Relaxed structures from a DFT study of In on Sn's site next to In on Sn's site in SnO2 (P42/mnm)

They can include metastable forms, forms that only their symmetry keeps from distorting, and reference structures, such as a clean host or a free molecule. Many lattices were held, and may come from another functional. Learned potentials proposed many of the starting structures, and made any amorphous part.

A supercell with the defect (2 In, 80 O and 38 Sn atoms, net moment 2 μB), relaxed in HSE06:
120
Lattice="9.5191 -4.7596 -6.4013 -4.7596 -9.5191 6.4013 -9.5191 4.7596 -6.4013" pbc="T T T"
O 0.895 -0.907 -11.203
O 1.42 -3.281 -9.583
O -1.463 -1.457 -9.592
O -3.299 1.438 -9.589
O -3.82 -0.939 -8.07
O -5.737 0.977 -8.126
O -3.833 -5.704 -8.006
O -0.872 -3.916 -7.993
Sn -2.279 -2.485 -8.001
Sn 2.341 -2.347 -7.992
O 0.904 -0.896 -8.006
O 3.796 -3.801 -7.943
O -3.339 -3.296 -6.484
O -1.479 -1.413 -6.485
O -3.304 -8.062 -6.393
O -1.426 -6.257 -6.41
O 3.321 -6.239 -6.4
Sn -4.751 -4.757 -6.408
Sn 0.07 -4.838 -6.391
Sn 4.763 -4.765 -6.399
O 1.438 -3.296 -6.407
O 6.213 -3.297 -6.396
O -6.198 -1.515 -6.402
In -4.94 0.178 -6.395
O -8.047 1.453 -6.4
O -3.267 1.46 -6.407
O 3.797 -3.806 -4.856
O -5.696 -8.587 -4.796
O -0.923 -8.603 -4.801
O 3.863 -8.61 -4.795
Sn 2.414 -7.177 -4.795
Sn -7.141 -7.129 -4.799
Sn -2.37 -7.136 -4.801
Sn 7.138 -7.134 -4.798
O -3.818 -5.677 -4.808
O 0.995 -5.728 -4.779
O 5.67 -5.665 -4.793
O -0.839 -3.956 -4.817
O -5.669 -3.846 -4.799
In -2.284 -2.475 -4.806
Sn -7.135 -2.405 -4.81
Sn 2.331 -2.351 -4.81
O -8.578 -0.93 -4.813
O 0.877 -0.915 -4.81
Sn -7.18 2.415 -4.782
O -3.86 -0.899 -4.736
O -5.752 0.984 -4.667
Sn 4.684 -4.682 -3.277
O -1.494 -10.94 -3.181
Sn -4.771 -9.497 -3.199
Sn -0.008 -9.517 -3.197
Sn 4.77 -9.538 -3.196
O -3.3 -8.059 -3.206
O 1.472 -8.079 -3.195
O 6.228 -8.066 -3.194
O -6.222 -6.206 -3.205
O -1.44 -6.24 -3.192
O 3.354 -6.243 -3.177
Sn -9.528 -4.759 -3.203
Sn -4.737 -4.761 -3.198
Sn 0.025 -4.789 -3.193
O -8.052 -3.314 -3.205
O 1.433 -3.283 -3.21
O -10.963 -1.477 -3.201
O -6.185 -1.476 -3.213
Sn -9.493 -0.034 -3.212
Sn -0.026 0.008 -3.196
O -3.305 1.439 -3.207
O -3.323 -3.318 -3.141
O -1.451 -1.425 -3.143
Sn -4.839 0.075 -3.118
Sn 2.377 -11.892 -1.598
O 0.904 -10.46 -1.602
O -5.679 -8.557 -1.615
O -0.916 -8.593 -1.596
O 3.824 -8.628 -1.615
Sn 2.38 -7.164 -1.589
Sn -7.133 -7.113 -1.593
Sn -2.378 -7.148 -1.597
O -8.608 -5.686 -1.605
O -3.837 -5.706 -1.593
O 0.944 -5.691 -1.591
O -5.682 -3.865 -1.591
O -10.444 -3.849 -1.599
O -0.911 -3.844 -1.599
Sn -11.9 -2.397 -1.601
Sn -7.113 -2.415 -1.6
Sn -2.383 -2.374 -1.61
Sn 2.345 -2.344 -1.616
O -8.547 -0.953 -1.615
O -3.858 -0.899 -1.594
O 0.918 -0.892 -1.586
Sn 4.739 -14.258 0.002
O 3.299 -10.968 0.003
O -1.495 -10.946 0.004
Sn -4.793 -9.501 -0.008
Sn -0.011 -9.53 0.001
O -3.305 -8.068 0.003
O 1.452 -8.092 0.003
O -10.972 -6.235 0.003
O -6.211 -6.195 0.008
O -1.453 -6.221 0.003
Sn -9.523 -4.764 0.002
Sn -4.735 -4.768 0.001
Sn -0.002 -4.756 -0.002
O -8.049 -3.324 0.002
O -3.3 -3.293 0.009
O -1.471 -1.445 0.008
O 0.906 -10.458 1.605
O -5.699 -8.586 1.601
O -0.914 -8.591 1.599
Sn -7.143 -7.128 1.593
Sn -2.377 -7.15 1.6
O -8.609 -5.689 1.607
O -3.824 -5.689 1.606
O -0.916 -3.84 1.608
O -1.492 -10.943 3.179
O -3.305 -8.071 3.197
O -6.226 -6.22 3.198
O -5.681 -8.565 4.811
